Calculations on gamma-silicon nitride with r2SCAN+D4 (remark: doubtful: it includes the strain energy of another functional's geometry) yield a ΔE relative to P63/m of 143.9 meV per atom. Calculations on cubic spinel germanium nitride with DFT-PBEsol (remark: doubtful: it includes the strain energy of another functional's geometry) yield a ΔE relative to P63/m of 54.59 meV per atom.